Relaxed structures from a DFT study of these cases:
- an O vacancy with added F near the interface of amorphous SiO2 on β-Ga2O3(-201)
- an O vacancy near the interface of amorphous SiO2 on β-Ga2O3(-201)

They can include metastable forms and reference structures, such as a clean host or a free molecule. Learned potentials proposed many of the starting structures, and made any amorphous part.

A periodic cell (FGa60O156Si33, charge -1), relaxed in r2SCAN:
250
Lattice="10.5862 0 0 0.3246 10.5813 0 0 0 27.0751" pbc="T T T"
Ga 7.959 0.684 0.44
Ga 3.975 6.893 0.353
Ga 10.203 2.964 0.666
Ga 1.686 4.826 0.695
O 9.75 1.179 0.872
O 3.433 5.217 0.924
O 5.732 7.239 0.86
O 7.975 9.469 0.882
O 1.397 3.059 1.044
O 2.056 0.315 1.118
O 8.851 6.632 1.199
Ga 6.301 8.899 1.292
O 10.664 8.95 1.254
O 2.947 8.062 1.417
O 6.902 1.715 1.476
O 4.089 2.44 1.474
O 6.253 4.54 1.467
O 5.086 10.185 1.523
O 9.022 3.943 1.606
O 0.731 6.065 1.652
Ga 4.515 4.15 2.235
Ga 0.089 0.117 2.276
Ga 6.547 6.175 2.31
Ga 8.961 8.494 2.271
Ga 5.271 1.274 2.363
Ga 2.436 2.147 2.36
Ga 7.395 3.319 2.356
Ga 3.464 9.676 2.4
Ga 1.393 7.606 2.457
Ga 9.637 5.521 2.628
O 7.129 8.049 2.958
O 0.757 1.575 3.271
O 1.637 9.384 3.325
O 9.453 10.102 3.255
O 3.427 0.801 3.44
O 2.933 3.709 3.397
O 5.034 5.755 3.372
O 10.013 7.352 3.449
O 5.735 2.946 3.478
O 7.892 5.349 3.484
O 6.313 0.154 3.65
O 8.506 2.325 3.67
O 10.705 4.408 3.727
O 4.477 8.603 3.664
O 2.268 6.568 3.772
Ga 7.984 0.657 4.185
Ga 10.207 2.711 4.214
Ga 1.824 4.851 4.253
Ga 3.991 6.935 4.253
Ga 6.136 9.096 4.254
Ga 1.496 9.494 5.23
Ga 3.364 1 5.292
Ga 5.557 3.134 5.29
Ga 7.735 5.273 5.329
Ga 9.904 7.39 5.316
O 1.009 7.832 5.846
O 3.179 9.897 5.832
O 5.051 1.454 5.861
O 7.25 3.596 5.877
O 9.441 5.702 5.877
O 0.005 0.114 5.997
O 6.542 6.477 6.017
O 8.686 8.581 5.988
O 7.846 0.774 6.058
O 2.208 2.207 6.057
O 10.062 2.866 6.074
O 4.395 4.322 6.065
O 1.649 4.973 6.101
O 3.814 7.09 6.093
O 5.977 9.215 6.075
Ga 6.06 0.42 7.125
Ga 0.656 1.624 7.099
Ga 8.266 2.513 7.103
Ga 2.86 3.721 7.114
Ga 10.476 4.601 7.109
Ga 5.019 5.85 7.1
Ga 2.057 6.727 7.079
Ga 7.163 7.985 7.101
Ga 4.201 8.857 7.11
Ga 9.349 10.116 7.053
O 9.467 1.282 8.109
O 1.079 3.37 8.144
O 8.916 4.023 8.142
O 3.254 5.475 8.103
O 0.513 6.143 8.112
O 5.416 7.604 8.086
O 2.656 8.257 8.102
O 7.587 9.731 8.076
O 4.825 10.406 8.096
O 6.722 1.937 8.159
O 10.393 9.006 8.212
O 1.686 0.542 8.297
O 3.896 2.662 8.343
O 6.069 4.775 8.31
O 8.222 6.867 8.265
Ga 9.909 7.341 8.802
Ga 1.484 9.454 8.843
Ga 7.746 5.205 8.915
Ga 3.361 0.996 8.96
Ga 5.559 3.126 8.978
Ga 9.313 1.418 9.996
Ga 0.945 3.472 10.03
Ga 3.114 5.583 9.955
Ga 5.255 7.734 9.955
Ga 7.445 9.856 9.955
O 6.986 8.13 10.391
O 9.171 10.286 10.379
O 4.803 6.033 10.47
O 0.424 1.81 10.56
O 2.63 3.931 10.573
O 9.805 7.376 10.645
O 4.178 9.001 10.646
O 1.312 9.476 10.672
O 5.99 0.405 10.803
O 3.179 1.207 10.765
O 5.504 3.3 10.832
O 10.296 4.614 10.839
O 7.619 5.266 10.775
O 2.024 6.807 10.781
O 8.185 2.452 11.067
Ga 0.404 6.235 11.635
Ga 7.962 7.074 11.605
Ga 10.228 9.249 11.615
Ga 2.683 8.464 11.711
Ga 5.741 4.986 11.803
Ga 1.505 0.78 11.888
Ga 6.512 1.873 11.944
Ga 8.757 4.09 11.927
Ga 3.624 2.846 11.951
Ga 4.699 10.508 11.957
O 8.659 8.685 12.43
O 10.426 0.203 12.644
O 6.37 6.53 12.644
O 2.963 10.083 12.664
O 4.835 1.638 12.769
O 4.156 4.511 12.828
O 0.756 7.905 12.813
O 1.993 2.359 12.871
O 1.331 5.167 12.875
O 9.015 5.99 12.883
O 3.684 7.405 12.961
O 7 3.763 13.111
O 5.722 9.403 13.191
O 7.548 0.755 13.288
O 9.725 3.078 13.309
Ga 2.971 5.817 13.307
Ga 9.279 1.298 13.497
Ga 7.499 9.531 13.533
Ga 0.889 3.557 13.684
Ga 5.395 7.67 13.757
Si 8.521 6.606 14.394
Si 0.694 7.862 14.461
O 7.495 7.88 14.531
Si 7.018 3.947 14.771
O 1.836 6.744 14.917
O 9.914 7.18 15.002
O 0.971 9.338 15.003
O 7.916 5.27 15.118
O 9.436 0.709 15.35
O 7.614 2.574 15.428
O 5.553 4.149 15.425
O 1.015 4.157 15.384
O 4.955 7.277 15.459
Si 1.665 5.481 16.002
O 1.383 1.119 16.08
Si 0.588 10.475 16.128
O 3.247 5.244 16.23
Si 8.229 1.366 16.318
O 3.543 2.728 16.358
Si 4.363 4.11 16.52
O 7.147 0.299 16.861
Si 5.048 7.982 16.872
O 4.069 9.285 16.999
Si 2.318 1.963 17.111
O 0.805 6.05 17.214
O 6.57 8.475 17.25
O 9.015 1.984 17.546
O 10.715 9.922 17.476
O 1.481 3.012 18.038
O 4.968 4.42 18.011
Si 6.999 9.817 18.043
O 3.102 1.031 18.15
O 4.544 7.005 18.077
O 8.42 4.364 18.327
Si 4.033 10.158 18.37
Si 0.425 6.339 18.749
Si 8.695 2.861 18.834
O 5.622 10.321 18.799
Si 5.168 5.782 18.906
O 9.422 6.683 18.937
O 6.731 6.16 19.14
O 8.179 9.562 19.128
Si 8.238 5.64 19.314
O 1.368 7.493 19.291
O 3.005 9.511 19.429
Si 0.895 3.411 19.493
O 0.771 5.01 19.59
O 7.399 2.325 19.658
O 10.018 2.776 19.742
Si 1.645 8.89 20.019
O 10.846 9.73 20.065
O 4.433 5.649 20.348
Si 9.26 9.707 20.34
O 1.797 2.924 20.705
O 8.429 5.14 20.84
O 8.642 0.541 21.056
Si 7.533 1.675 21.153
O 8.99 8.573 21.506
F 4.911 9.673 21.501
O 2.019 8.611 21.573
O 6.127 1.134 21.695
O 3.525 1.459 21.762
Si 4.628 5.216 21.902
Si 2.638 2.777 22.046
O 6.13 4.638 22.036
O 8.04 2.836 22.144
Si 7.726 4.415 22.1
Si 4.742 0.511 22.168
O 3.581 4.052 22.283
O 4.372 6.418 22.961
Si 1.651 9.154 23.023
O 1.061 0.169 23.097
Si 9.252 8.659 23.11
O 1.675 2.633 23.36
O 8.375 5.017 23.43
O 10.838 8.445 23.483
O 8.782 10.143 23.604
O 4.618 0.276 23.76
O 8.371 7.572 23.906
O 2.967 8.961 23.941
Si 0.987 1.396 24.142
Si 4.911 6.843 24.446
Si 7.864 6.139 24.458
O 5.402 8.405 24.5
O 10.01 1.548 24.56
O 6.277 6.017 24.641
Si 4.329 9.597 24.561
Si 8.887 0.405 24.909
O 1.764 1.174 25.57
O 3.843 6.652 25.632
O 7.714 1.074 25.759
O 8.44 5.784 25.898
O 9.807 9.835 25.92
O 4.047 10.105 26.086
O 10.539 7.29 26.3
O 1.677 9.259 26.283
Si 2.57 10.575 26.582
O 10.609 4.7 26.738
Si 10.785 8.825 26.669
Si 9.641 6.075 26.897

A periodic cell (FGa60O156Si33, charge +1), relaxed in HSE06:
250
Lattice="10.5862 0 0 0.3246 10.5813 0 0 0 27.0751" pbc="T T T"
Ga 7.938 0.542 0.386
Ga 4.004 6.723 0.376
Ga 10.227 2.823 0.67
Ga 1.702 4.697 0.711
O 9.73 1.043 0.822
O 5.747 7.11 0.866
O 7.993 9.335 0.869
O 2.168 0.2 1.045
O 3.435 5.086 0.989
O 1.398 2.948 1.097
O 8.873 6.482 1.114
O 10.661 8.84 1.225
Ga 6.319 8.77 1.276
O 6.912 1.6 1.424
O 2.964 7.931 1.387
O 5.104 10.067 1.435
O 4.101 2.339 1.479
O 6.261 4.433 1.478
O 9.041 3.812 1.594
O 0.743 5.956 1.639
Ga 0.049 0.006 2.274
Ga 5.281 1.155 2.307
Ga 7.405 3.195 2.314
Ga 4.532 4.029 2.26
Ga 6.547 6.061 2.325
Ga 8.962 8.389 2.258
Ga 3.473 9.575 2.321
Ga 2.454 2.034 2.367
Ga 1.411 7.497 2.43
Ga 9.645 5.412 2.582
O 7.128 7.954 2.948
O 0.738 1.459 3.251
O 1.631 9.287 3.283
O 9.436 9.995 3.25
O 3.429 0.684 3.417
O 2.946 3.586 3.433
O 5.045 5.653 3.396
O 10.004 7.252 3.418
O 5.756 2.838 3.463
O 7.916 5.282 3.473
O 6.303 0.06 3.617
O 4.473 8.516 3.626
O 8.504 2.224 3.656
O 10.703 4.317 3.723
O 2.268 6.472 3.766
Ga 7.967 0.565 4.165
Ga 10.202 2.62 4.193
Ga 1.824 4.753 4.238
Ga 3.988 6.854 4.229
Ga 6.121 9.01 4.233
Ga 1.51 9.426 5.188
Ga 3.382 0.922 5.264
Ga 5.573 3.062 5.264
Ga 7.755 5.208 5.311
Ga 9.911 7.314 5.284
O 1.008 7.774 5.826
O 3.18 9.831 5.824
O 5.057 1.391 5.855
O 7.257 3.538 5.87
O 9.45 5.642 5.89
O 0.03 0.039 5.995
O 7.857 0.698 6.042
O 6.575 6.411 6.033
O 8.71 8.502 5.998
O 2.235 2.126 6.069
O 10.07 2.797 6.066
O 4.427 4.247 6.076
O 1.657 4.906 6.094
O 3.827 7.029 6.076
O 5.987 9.148 6.059
Ga 2.059 6.677 7.04
Ga 9.367 10.042 7.019
Ga 6.069 0.358 7.107
Ga 0.674 1.559 7.075
Ga 8.281 2.459 7.075
Ga 2.876 3.656 7.086
Ga 10.486 4.548 7.109
Ga 5.043 5.797 7.071
Ga 7.177 7.929 7.097
Ga 4.208 8.802 7.095
O 9.475 1.232 8.09
O 6.746 1.879 8.149
O 1.077 3.329 8.144
O 3.262 5.43 8.067
O 0.532 6.101 8.132
O 5.416 7.565 8.085
O 2.663 8.19 8.107
O 7.59 9.682 8.072
O 4.825 10.362 8.093
O 8.916 3.968 8.165
O 10.399 8.971 8.231
O 1.682 0.502 8.324
O 6.075 4.75 8.331
O 8.234 6.835 8.302
O 3.902 2.635 8.369
Ga 9.923 7.304 8.816
Ga 1.5 9.402 8.838
Ga 5.589 3.079 8.944
Ga 7.754 5.176 8.923
Ga 3.363 0.962 8.954
Ga 9.355 1.357 9.939
Ga 3.139 5.53 9.875
Ga 5.231 7.732 9.942
Ga 7.444 9.829 9.938
Ga 0.915 3.483 10.014
O 6.961 8.118 10.399
O 9.161 10.266 10.4
O 4.788 6.03 10.483
O 0.415 1.82 10.575
O 2.598 3.931 10.584
O 9.828 7.391 10.676
O 4.172 8.993 10.682
O 1.321 9.392 10.675
O 6.008 0.369 10.833
O 3.171 1.206 10.77
O 5.647 3.264 10.801
O 7.622 5.268 10.813
O 10.281 4.627 10.862
O 2.132 6.65 11.009
O 8.329 2.309 11.29
Ga 10.217 9.217 11.63
Ga 0.325 6.241 11.716
Ga 7.88 7.119 11.671
Ga 5.785 4.98 11.789
Ga 2.687 8.519 11.778
Ga 1.501 0.811 11.905
Ga 6.467 1.853 11.93
Ga 3.59 2.813 11.948
Ga 8.761 4.163 11.981
Ga 4.701 10.495 11.974
O 8.608 8.717 12.476
O 10.41 0.218 12.628
O 4.168 4.479 12.706
Ga 2.959 5.822 12.734
O 6.308 6.55 12.715
O 2.952 10.135 12.696
O 4.817 1.641 12.765
O 1.965 2.391 12.9
O 9.003 6.08 12.924
O 0.734 8.001 12.864
Ga 9.177 1.461 13
O 1.263 5.229 12.986
O 3.645 7.435 13.037
O 7.041 3.837 13.138
O 5.691 9.42 13.232
O 9.731 3.175 13.348
O 7.528 0.802 13.403
Ga 7.459 9.576 13.597
Ga 0.898 3.598 13.766
Ga 5.313 7.715 13.884
Si 8.497 6.713 14.427
Si 0.679 7.974 14.509
O 7.393 7.918 14.61
Si 7.05 4.06 14.781
O 1.771 6.9 14.997
O 9.841 7.392 15.027
O 0.976 9.451 15.12
O 7.96 5.358 15.163
O 5.573 4.299 15.393
O 9.649 0.962 15.456
O 7.639 2.715 15.504
O 1.032 4.218 15.46
O 4.694 7.677 15.607
Si 1.684 5.596 15.964
Si 0.31 0.081 16.121
Si 8.275 1.434 16.203
O 3.253 5.344 16.248
O 3.613 2.81 16.329
O 7.355 0.108 16.424
O 1.486 1.155 16.441
Si 4.379 4.227 16.477
Si 4.604 8.181 17.09
O 0.808 6.148 17.195
Si 2.537 2.088 17.283
O 5.935 9.043 17.434
O 3.428 9.228 17.542
O 10.639 10.004 17.479
O 8.674 1.823 17.734
Si 7.072 10.051 17.799
O 4.969 4.463 17.986
O 3.469 1.159 18.22
O 1.815 3.195 18.248
O 4.375 7.02 18.207
O 8.12 4.328 18.298
Si 0.284 6.55 18.636
O 6.238 0.794 18.66
O 9.242 6.624 18.714
Si 8.757 2.97 18.801
O 8.045 9.244 18.818
Si 3.405 10.282 18.76
Si 5.028 5.772 18.956
Si 0.549 9.599 18.968
O 0.787 8.009 19.083
Si 8.067 5.675 19.232
O 6.577 6.228 19.19
O 1.876 10.434 19.245
O 10.147 3.045 19.502
Si 1.019 3.761 19.537
O 0.829 5.361 19.583
O 7.667 2.474 20.114
O 4.283 9.975 20.114
O 10.076 10.102 20.089
Si 6.506 1.167 20.175
Si 8.592 9.516 20.318
O 4.301 5.439 20.375
O 8.386 5.198 20.749
F 5.342 1.838 20.933
O 7.266 0.043 20.979
O 1.583 3.39 20.96
O 8.645 8.306 21.37
O 8.107 2.703 21.477
O 2.795 1.232 21.568
O 2.296 9.216 21.583
Si 3.544 10.267 21.551
Si 7.683 4.317 21.892
O 6.105 4.419 21.868
Si 4.56 4.922 21.906
Si 2.405 2.682 22.125
O 3.67 3.654 22.364
O 10.782 8.167 22.946
Si 9.165 8.377 22.924
O 4.427 10.068 22.899
O 4.342 6.094 22.989
Si 1.568 9 23.013
O 8.302 4.607 23.325
O 1.477 2.509 23.449
O 8.793 9.851 23.491
O 1.3 10.503 23.518
O 8.438 7.201 23.725
O 2.715 8.396 23.971
Si 0.798 1.31 24.296
Si 4.085 9.248 24.271
Si 7.905 5.816 24.365
O 5.265 8.172 24.447
O 9.781 1.41 24.508
Si 4.91 6.572 24.454
O 6.325 5.809 24.572
Si 8.79 0.135 24.832
O 3.89 10.178 25.607
O 7.571 0.7 25.685
O 3.911 6.342 25.675
O 1.508 1.217 25.755
O 8.556 5.536 25.776
O 9.828 9.625 25.811
O 10.582 7.152 26.259
O 1.69 9.173 26.282
Si 2.545 10.528 26.494
O 10.663 4.554 26.732
Si 10.809 8.689 26.651
Si 9.688 5.922 26.844

A periodic cell (FGa60O156Si33, net moment 1 μB), relaxed in HSE06:
250
Lattice="10.5862 0 0 0.3246 10.5813 0 0 0 27.0751" pbc="T T T"
Ga 3.97 6.879 0.34
Ga 7.948 0.663 0.449
Ga 10.2 2.942 0.67
Ga 1.682 4.805 0.69
O 9.739 1.16 0.862
O 3.43 5.199 0.886
O 5.718 7.218 0.871
O 7.964 9.45 0.886
O 2.014 0.311 1.143
O 1.384 3.049 1.061
O 8.86 6.591 1.131
O 10.653 8.932 1.241
Ga 6.295 8.874 1.294
O 2.939 8.049 1.405
O 6.889 1.689 1.482
O 4.071 2.417 1.487
O 6.238 4.516 1.474
O 5.076 10.156 1.53
O 9.013 3.911 1.604
O 0.739 6.04 1.656
Ga 4.501 4.129 2.226
Ga 0.088 0.102 2.27
Ga 7.382 3.294 2.345
Ga 6.524 6.151 2.315
Ga 8.957 8.483 2.265
Ga 5.257 1.251 2.36
Ga 2.421 2.135 2.379
Ga 1.396 7.582 2.445
Ga 3.456 9.652 2.402
Ga 9.629 5.501 2.583
O 7.123 8.03 2.949
O 9.448 10.088 3.241
O 0.739 1.561 3.274
O 1.631 9.353 3.323
O 3.414 0.776 3.447
O 2.917 3.705 3.388
O 5.016 5.731 3.37
O 9.992 7.327 3.429
O 5.724 2.92 3.479
O 7.888 5.343 3.469
O 6.304 0.13 3.651
O 8.491 2.308 3.672
O 10.684 4.401 3.726
O 4.47 8.576 3.667
O 2.259 6.554 3.776
Ga 7.976 0.635 4.169
Ga 10.191 2.704 4.199
Ga 1.804 4.839 4.246
Ga 6.127 9.073 4.247
Ga 3.981 6.91 4.254
Ga 1.514 9.44 5.226
Ga 3.382 0.953 5.297
Ga 5.568 3.092 5.288
Ga 7.746 5.236 5.311
Ga 9.915 7.336 5.3
O 1.011 7.786 5.848
O 3.191 9.854 5.834
O 5.065 1.413 5.869
O 7.259 3.562 5.872
O 9.444 5.659 5.881
O 0.031 0.055 6.008
O 7.867 0.725 6.047
O 6.561 6.426 6.034
O 8.709 8.523 6.001
O 2.238 2.157 6.081
O 10.079 2.823 6.068
O 4.415 4.269 6.089
O 1.66 4.928 6.102
O 3.825 7.042 6.098
O 5.994 9.168 6.072
Ga 9.371 10.053 7.029
Ga 6.076 0.37 7.119
Ga 0.681 1.574 7.077
Ga 8.283 2.469 7.073
Ga 2.875 3.682 7.12
Ga 10.49 4.557 7.107
Ga 5.033 5.805 7.098
Ga 2.066 6.682 7.085
Ga 7.181 7.936 7.097
Ga 4.215 8.813 7.11
O 9.483 1.233 8.08
O 3.261 5.43 8.117
O 0.519 6.099 8.11
O 5.43 7.561 8.086
O 2.666 8.218 8.095
O 7.598 9.688 8.073
O 4.835 10.366 8.097
O 6.754 1.888 8.152
O 1.089 3.327 8.153
O 8.934 3.964 8.152
O 10.4 8.966 8.24
O 1.687 0.501 8.313
O 6.086 4.734 8.317
O 8.24 6.827 8.284
O 3.911 2.624 8.37
Ga 9.928 7.294 8.819
Ga 1.501 9.405 8.849
Ga 7.765 5.161 8.899
Ga 3.367 0.956 8.954
Ga 5.589 3.076 8.957
Ga 9.367 1.332 9.923
Ga 5.287 7.668 9.949
Ga 7.452 9.809 9.945
Ga 0.968 3.422 10.031
Ga 3.143 5.524 9.972
O 7.011 8.082 10.392
O 9.175 10.24 10.393
O 4.836 5.968 10.464
O 0.431 1.766 10.569
O 2.65 3.873 10.594
O 9.843 7.307 10.671
O 4.211 8.908 10.685
O 1.338 9.419 10.684
O 6.007 0.351 10.815
O 3.173 1.134 10.769
O 5.641 3.234 10.812
O 7.677 5.199 10.773
O 2.054 6.768 10.768
O 10.374 4.573 10.916
O 8.338 2.276 11.25
Ga 7.996 7.036 11.603
Ga 10.247 9.167 11.601
Ga 0.509 6.18 11.678
Ga 2.725 8.359 11.741
Ga 5.765 4.924 11.786
Ga 1.518 0.683 11.884
Ga 4.696 10.438 11.946
Ga 6.454 1.827 11.955
Ga 3.58 2.784 11.981
Ga 8.79 4.13 11.971
O 8.668 8.647 12.439
O 10.411 0.158 12.633
O 6.396 6.468 12.627
O 2.969 9.994 12.672
O 4.794 1.577 12.761
O 4.229 4.404 12.806
O 0.726 7.856 12.826
Ga 9.156 1.4 12.91
O 1.968 2.287 12.886
O 9.008 5.955 12.923
O 1.451 5.142 12.976
O 3.686 7.277 13.016
O 7.046 3.682 13.147
O 5.733 9.363 13.174
O 7.52 0.734 13.335
O 9.727 3.091 13.314
Ga 7.509 9.506 13.526
Ga 3.124 5.665 13.552
Ga 0.886 3.515 13.682
Ga 5.417 7.633 13.722
Si 8.462 6.574 14.403
O 7.439 7.846 14.514
Si 0.605 7.859 14.46
Si 7.075 3.857 14.8
O 1.7 6.811 15.027
O 9.822 7.213 15.035
O 0.932 9.335 14.982
O 7.877 5.24 15.142
O 5.587 3.982 15.446
O 0.847 4.122 15.396
O 4.939 7.282 15.435
O 7.734 2.539 15.5
O 9.366 0.398 15.641
O 3.223 5.153 15.607
Si 1.575 5.439 15.904
Si 0.594 10.431 16.111
O 1.288 1.116 16.216
Si 8.213 1.284 16.395
O 3.361 2.786 16.35
Si 4.277 4.105 16.355
Si 4.997 8.07 16.795
O 6.991 0.37 16.94
O 4.074 9.421 16.858
Si 2.238 2 17.206
O 6.517 8.511 17.22
O 0.984 5.829 17.318
O 0.646 9.628 17.497
O 9.015 1.787 17.688
O 4.603 4.595 17.867
O 4.379 7.167 18.008
Si 6.877 9.835 18.067
O 3.14 1.105 18.175
O 1.377 2.964 18.183
O 8.2 4.191 18.217
Si 3.952 10.174 18.298
Si 0.327 6.222 18.737
Si 4.976 5.902 18.788
O 9.296 6.441 18.763
Si 8.583 2.771 18.865
O 6.578 6.128 18.856
O 5.492 10.22 18.862
Si 1.176 9.159 18.963
Si 8.025 5.508 19.143
O 2.743 9.498 19.142
O 8.085 9.588 19.128
O 1.014 7.582 19.166
O 7.264 2.239 19.645
Si 0.789 3.413 19.626
O 0.736 5.023 19.726
O 9.871 2.863 19.821
O 10.682 9.874 19.927
O 4.353 5.83 20.278
Si 9.136 9.77 20.36
O 8.062 5.062 20.694
O 1.649 2.866 20.849
O 8.545 0.58 21.11
Si 7.345 1.627 21.151
F 4.11 10.218 21.42
O 8.966 8.602 21.484
O 5.993 0.887 21.566
O 1.966 8.606 21.578
Si 4.427 5.461 21.864
Si 7.41 4.418 22.028
O 5.811 4.638 22.046
O 3.76 2.146 22.079
O 7.679 2.833 22.148
Si 4.543 0.776 22.204
Si 2.492 3.12 22.189
O 3.111 4.6 22.245
O 4.427 6.689 22.916
Si 1.679 9.28 23.043
O 1.162 0.306 23.107
Si 9.243 8.697 23.084
O 8.181 5.058 23.268
O 0.264 8.568 23.4
O 1.566 2.819 23.496
O 8.73 10.147 23.601
O 4.556 0.365 23.75
O 8.435 7.562 23.867
O 2.984 9.037 23.944
Si 0.947 1.493 24.19
Si 7.85 6.152 24.39
Si 4.924 6.982 24.448
O 9.956 1.532 24.545
O 5.416 8.539 24.575
Si 4.319 9.704 24.595
O 6.274 6.138 24.654
Si 8.847 0.387 24.915
O 1.686 1.25 25.627
O 3.847 6.728 25.608
O 7.682 1.047 25.772
O 8.509 5.721 25.771
O 9.777 9.802 25.897
O 4.002 10.225 26.097
O 10.558 7.28 26.274
O 1.649 9.306 26.27
Si 2.19 0.048 26.602
O 10.617 4.679 26.732
Si 10.772 8.817 26.66
Si 9.649 6.051 26.835
